First-principles data

When Ca/Ta co-substituted Pca2₁ Hf0.5Zr0.5O2 (Ca on 3.12% of cation sites, Ta on 6.25% of cation sites) (σ = 0, single SQS configuration, Zr15Hf14Ta2CaO64) is calculated with DFT-HSE06 (remark: not checked against measurements), the lattice parameter a is 5.259 Å, the b lattice parameter is 5.043 Å and the lattice constant c is 5.074 Å.
We ran r2SCAN+rVV10 on the reaction Si3H8(g) → Si3H7* + H* (dissociative adsorption) at the two atoms of one dimer (bare Ge and bare Ge) on clean Ge(001)-(2×1) (lateral cell area of 2.56 nm²) (remark: this method missed its lab check on barriers) and found that its activation energy from the adsorbed state is 0.49 eV, its apparent barrier referenced to separated reactants is -0.26 eV, its activation energy for the back reaction is 1.71 eV and its overall barrier height, largest energy difference between any state and a later, higher one is 0.49 eV.
When the band of the C-C stretch of CH bonded to two C and Hf (mixed with the bend of CH bonded to two C and Hf; C-C stretch of CH3 bonded to C; the highest in wavenumber of 4 such; one mode per cell) at the reacting site after the step O-H* + Hf(MeCp)2Me(OMe) → O-Hf(MeCp)2(OMe)* + CH4 on surface-hydroxylated α-Al2O3(0001) with bridge-bonded OH at an areal density of 15.3 nm⁻² (A_cell = 1.4 nm²) is calculated with r2SCAN+rVV10 (remark: not checked against measurements; the product may have lower forms), the infrared intensity per cell for polarization perpendicular to the surface is 0.1 km/mol.
When a fluorine–tungsten defect pair (F_O–W_Hf) in ordered Hf0.5Zr0.5O2 (Pc) (polar orthorhombic phase, Hf and Zr in alternate (001) planes, charge -1, spin 1, on the O site with 2 Hf and 1 Zr at a mean 2.11 Å, about C1 symmetry, nucleus: Hf with 7 O at 2.06 to 2.21 Å, 3.18 Å from the atom with the most spin) is calculated with r2SCAN on HSE06 geometries (remark: hardly checked against measurements for such a metal; the isotropic part lacks core polarization), the ¹⁷⁷Hf isotropic hyperfine parameter a_iso is 0.78 MHz and the axial part (A∥ − A_iso)/2 of the ¹⁷⁷Hf hyperfine tensor is 0.56 MHz.
We ran rev-vdW-DF2 on NH3* → NH2* + H* on Ir(211) at a MeCp precoverage of 1.6 nm⁻² (lateral cell area: 1.82 nm²) and found that its TS N···H distance (bond cleavage) is 1.58 Å, its rigid-slab imaginary frequency at the first-order saddle point, given as a positive number is 964 1/cm, its net adsorbate charge at the transition state from Bader analysis is -0.12 e and its ZPE correction to Ea,fwd is -0.23 eV.
We ran DFT-HSE06 on substitutional arsenic on the lanthanum site in rhombohedral perovskite lanthanum aluminate and found that its emission FWHM at 300 K for hole capture in charge state -1 is 0.78 eV.
When an In atom (neighbours O at 2.15, 2.18, 2.18 and 2.25 Å; H at 1.68 Å; nearest metal Ga at 2.84 Å; 1.68 Å from the defect) at an O vacancy holding one H (charge -1; as H on metal; the missing O was bonded to 1 In and 2 Ga; nearest metals Ga at 1.4 Å, Ga at 1.6 Å, In at 2.4 Å, Ga at 2.8 Å and Ga at 3.4 Å) in a-In-Ga-O (cation ratio In:Ga = 1:5) is calculated with LAK ΔSCF on r2SCAN geometries (remark: not checked against measurements; a learned potential made the glass; metals trap two of the electrons, and in HSE06 such forms are almost never as stable as charge +1; without the cell's charged background, about 0.2 eV higher per unit of positive charge), the ΔBE(In 3d) relative to the In mean in the defect-free film is -0.25 eV.
We ran HISS on a Ga dangling-bond site backed by three N and substituted with Si, near the interface of Si3N4 on the polar orientations of Al0.25Ga0.75N (in the Al0.25Ga0.75N layer, 0.6 Å from its metal-polar (0001) boundary with Si3N4 (interface 1)) (remark: one site in one model; shallow levels aren't counted; the defect moves or rebonds away from this site) and found that its q(EF = E_VBM), Al0.25Ga0.75N is 2 e and its stable charge q at the Al0.25Ga0.75N conduction-band edge Fermi level position is 0.00 e.